Q: What does HSE06@PBE give for B incorporated on the Al sublattice in InGaAlN₃ (P3m1) (1 out of 4)?
A: The calculated largest eigenvalue gap in the neighborhood of the Fermi level is 1.766 eV and the calculated energy gap between occupied and unoccupied states is 1.766 eV.